Computed values

Ti6Mn4FeRu (I4/mmm) was studied in PET-OMat-S (machine-learned potential), where its volume equals 13.5 Å³ per atom.
HfGe (Fm-3m) was studied in GGA-PBEsol, where its bulk modulus equals 127 GPa.
Within LDA+U, CaMnBr6 (C2) is found to have a net moment of 0.38 μB per atom.
Within r²SCAN, Ba2Pt3 (P-3m1) is found to have a theoretical band gap of 0.00 eV.
Cd3Zn5S5Se3 (P3m1) was studied in GAM (remark: doubtful: it includes the strain energy of another functional's geometry), where its energy of formation equals -0.54 eV per atom.
Co6SiGe2 (P-62m) was studied in HSE12, where its density of states within about 0.2 eV of the Fermi level equals 0.242 states/eV per atom, its spin polarisation near the Fermi level equals -6.89 % and its largest spin moment on one atom equals 2.286 μB.
Within HSE, AgTlTe (Pnma) (+1.6% biaxial strain in (001), no Poisson relaxation) is found to have a theoretical band gap of 1.21 eV.
Within GFN1-xTB (tight binding), SnSiGe2 (R3m) (+3% biaxial strain parallel to (0001)) is found to have a volume of 26.4 Å³ per atom.
KLiCu2Br4 (I222) (+1% uniaxial deformation along [010], cell otherwise fixed) was studied in HSE, where its theoretical smallest direct gap equals 4.290 eV.
Nb2CrZn (P4/mmm) was studied in HSE, where its bulk modulus equals 179 GPa.
Ag2Al (Cm) was studied in r2SCAN+D4, where its energy of formation equals -0.04 eV per atom.
Within rev-vdW-DF2, HgSbAs (P3m1) is found to have a volume of 27.9 Å³ per atom.
AgH3NI (P21/m) was studied in GGA-PBEsol, where its mean electronic relative permittivity equals 4.336 and its long-wavelength refractive index (mean over directions) equals 2.082.
Ba4O3 (P-43m) was studied in GGA-PBEsol, where its energy of formation equals -2.16 eV per atom.
beta-Co2As2O7 (C2/m) (at 5 GPa) was studied in HSE, where its largest spin moment on one atom equals 2.710 μB.
Within r²SCAN, Ta6NiPt3 (Amm2) (-0.75% biaxial strain in the (100) plane) is found to have a volume of 16.4 Å³ per atom.
Within r²SCAN, ScY2AlO6 (C2/m) is found to have a volume of 11.3 Å³ per atom.
Within r²SCAN, nickel monoboride (Pnma) is found to have a transverse speed of sound in a polycrystal of 4.109 km/s and an elastic Debye temperature of 685.8 K.
lithium fluoride (P63/mmc) was studied in AFQMC, where its cohesive energy equals 4.452 eV/atom. In the lab, LiF (Fm-3m) shows a cohesive energy of 849 kJ/mol, or 4.4 eV per atom (enthalpy of atomization).
Na2SnAs2 (P-3m1) was studied in r²SCAN, where its volume equals 24.1 Å³ per atom.
ZnSnBi2 (I-42d) (under uniaxial strain of -0.75% in the [001] direction) was studied in r2SCAN+SOC, where its density of states within about 0.2 eV of the Fermi level equals 0.114 states/eV per atom, its energy relative to the unstrained cell equals 0.197 meV/atom and its uniaxial stress, positive in tension equals -0.239 GPa.
La2AgSn3 (Cm) was studied in HSE, where its theoretical band gap equals 0.00 eV.
CuGa3Sb2Te2 (P-4m2) was studied in r2SCAN+rVV10, where its energy of formation equals -0.25 eV per atom.
Within HISS+SOC, AlRhF6 (R-3) (remark: doubtful: it includes the strain energy of another functional's geometry) is found to have an energy of mixing from RhF3 and AlF3 in the R-3c structure of 18.61 meV/atom.